DFT results

| compound | space group | case | theory | remark | result |
|---|---|---|---|---|---|
| V₂NiCu | P4/mmm, tetragonal | (1 1 0) surface plane, 7.0 Å thick | r²SCAN | - | mean distance to the nearest neighbour 2.445 Å; distance between the film's outermost nuclei 5.252 Å; shortest distance between two atoms 2.414 Å |
| Al2MoW4 | R-3m | - | PET-OMat-S (machine-learned potential) | - | shear modulus (Hill average) 78.24 GPa; Young's modulus (Hill average) 209.0 GPa; elastic constant C11 364.0 GPa; elastic constant C12 171.1 GPa; elastic constant C13 113.5 GPa; elastic constant C33 382.8 GPa |
| KInBr₃ | P3̄, trigonal | Ca on the K site (Ca_K) (9-fold site), site fraction 1/8 | PET-OMat-S+D3(BJ) (machine-learned potential) | - | substitution energy -0.87 eV |
| CuAgZnSiS₄ | I4̄, tetragonal | - | PBEsol | - | volume 18.8 Å³ per atom |
| SnTeS₄ | C2/m, monoclinic | atomically thin sheet, 2-layer | LDA | - | electron affinity 5.33 eV |
| MgCuAs | P3m1 | (11-20) surface, 6.2 Å film | HSE12s | - | computed band gap 0.73 eV |
| Ba₂SrAg | Pnma, orthorhombic | (0 1 0) surface plane, 11.1 Å thick | PBEsol | - | density of states within about 0.2 eV of the Fermi level 1.407 states/eV per atom |
| BaAu2 | I41/amd | (110) surface, 9.4 Å film | PET-OMat-S (machine-learned potential) | - | surface energy 0.38 J/m² |
| TiTaN | P3m1, trigonal | P on the N site (P_N), site fraction 1/9 | LDA | doubtful: it includes the strain energy of another functional's geometry | substitution energy 4.26 eV |
| Nb₃W₂Mo | P4mm, tetragonal | - | vdW-DF-C09 | - | density of states within about 0.4 eV of the Fermi level 0.671 states/eV per atom |
| Sr₃MnN₃ | P6₃/m, hexagonal | - | PBEsol | - | density of states within about 0.4 eV of the Fermi level 0.467 states/eV per atom; spin polarisation near the Fermi level 54.43 %; largest spin moment on one atom 0.874 μB |
| Ba₂HgAsSb | P1̄, triclinic | neutral Ba vacancy (V_Ba) (3-fold site), 30 atoms per supercell, pure elements as reference | r²SCAN | - | defect formation energy 4.83 eV |